DFT results

We ran DFT-PBEsol on Co₂PtNi₈ (C2/m) and found that its unit cell dimension a is 12.71 Å, its b-axis length is 3.503 Å, its unit cell dimension c is 5.561 Å, its density ρ is 10.87 g cm⁻³, its average nearest-neighbor distance is 2.429 Å and its angle between the a and c axes of the conventional cell is 105.1 deg.

When La substituting for Zr in K2Ag2ZrTe4 (C222) (1 in 4) is calculated with DFT (r2SCAN), the unit cell dimension a is 6.535 Å, the b-axis length is 14.60 Å, the unit cell dimension c is 6.544 Å, the average nearest-neighbor distance at the 4-coordinate dopant site is 3.037 Å and the relative change in volume per atom is 1.300 %.